First-principles data

Formula & Space group & System & Functional & Remark & Result \\
\hline
4H-SiC & P63mc & B on Si's site next to Be on Si's site, 4H polytype, charge 0, spin 1/2, on the hexagonal site of Si and the hexagonal site of Si, about C1 symmetry, nucleus: C with 1 Be at 1.82 Å and 3 Si at 1.86 to 1.87 Å, with the most spin & r2SCAN on HSE06 geometries & the cell is far too small for this state; in a test radical the isotropic part was over 25% off the all-electron value & isotropic ¹³C hyperfine coupling a 10.9 MHz; axial ¹³C hyperfine coupling b (A∥ = a + 2b) 7.70 MHz \\
diamond (carbon) & - & B–N complex (B_{C}–N_{C}), charge -1, spin 1/2, about Cs symmetry, nucleus: C with 4 C at 1.48 to 1.55 Å, 1.48 Å from the atom with the most spin, mean of 2 alike & r2SCAN on HSE06 geometries & in a test radical the isotropic part was over 25% off the all-electron value & isotropic ¹³C hyperfine coupling a -23.9 MHz; axial ¹³C hyperfine coupling b (A∥ = a + 2b) 0.78 MHz \\
diamond cubic silicon & No. 227 & C–In complex (C_{Si}–In_{Si}), charge 0, spin 1/2, about Cs symmetry, nucleus: C with 3 Si at 1.94 to 1.95 Å and 1 In at 2.31 Å, part of the defect, 4.17 Å from the atom with the most spin & r2SCAN on HSE06 geometries & the cell is far too small for this state; in a test radical the isotropic part was over 25% off the all-electron value & isotropic ¹³C hyperfine coupling a 1.27 MHz; axial ¹³C hyperfine coupling b (A∥ = a + 2b) 1.19 MHz \\
alpha-aluminum oxide & No. 167 & C–Y complex (C_{O}–Y_{Al}), charge 0, spin 1, about C1 symmetry, nucleus: C with 3 Al at 1.93 to 2.10 Å and 1 Y at 2.35 Å, part of the defect and with the most spin & r2SCAN on HSE06 geometries & in a test radical the isotropic part was over 25% off the all-electron value & isotropic ¹³C hyperfine coupling a 82.6 MHz; axial ¹³C hyperfine coupling b (A∥ = a + 2b) -35.3 MHz \\
alpha-quartz silica & No. 154 & C–Li complex (C_{Si}–Li_{i}), charge 0, spin 1/2, about C1 symmetry, nucleus: C with 3 O at 1.32 to 1.40 Å, part of the defect and with the most spin & HSE06 hybrid DFT & - & isotropic ¹³C hyperfine coupling a 471 MHz; axial ¹³C hyperfine coupling b (A∥ = a + 2b) 72.3 MHz; net spin on the atom (in its Voronoi cell) 0.673 electrons; net s spin on the atom (in its PAW sphere) 0.073 electrons; net p spin on the atom (in its PAW sphere) 0.350 electrons \\
β-silicon nitride & No. 176 & C–Ti complex (C_{Si}–Ti_{Si}), charge -1, spin 1/2, about Cs symmetry, nucleus: C with 3 N at 1.34 to 1.41 Å, part of the defect, 2.92 Å from the atom with the most spin & r2SCAN on HSE06 geometries & in a test radical the isotropic part was over 25% off the all-electron value & isotropic ¹³C hyperfine coupling a 29.9 MHz; axial ¹³C hyperfine coupling b (A∥ = a + 2b) 1.46 MHz \\
disilicon dinitride oxide & No. 36 & C–C complex (C_{N}–C_{N}), charge -1, spin 1/2, about C1 symmetry, nucleus: C with 3 Si at 1.75 to 1.76 Å, part of the defect, 2.82 Å from the atom with the most spin & r2SCAN on HSE06 geometries & in a test radical the isotropic part was over 25% off the all-electron value & isotropic ¹³C hyperfine coupling a 63.5 MHz; axial ¹³C hyperfine coupling b (A∥ = a + 2b) 19.1 MHz \\